Computed values

## trigonal Sc2O3 (scandium oxide) [P-3m1]
GGA-PBEsol results
density: 4.215 g/cm³
mean nearest-neighbour distance: 2.097 angstrom
a-axis length: 3.362 angstrom
length of lattice vector c: 5.550 angstrom
smallest separation between any scandium atom and another atom: 2.025 angstrom
expt.: Sc2O3 (body-centred cubic, Ia-3): density 3.864 g/cm³

## hexagonal Mn-Co-Pd compound Mn2CoPd [P-6m2]
GGA-PBE results
remark: not the ground state
density: 8.213 g/cm³
mean nearest-neighbour distance: 2.559 angstrom
a-axis length: 2.794 angstrom
length of lattice vector c: 8.229 angstrom
Mn-site bond length averaged over the 12 nearest neighbours: 2.705 angstrom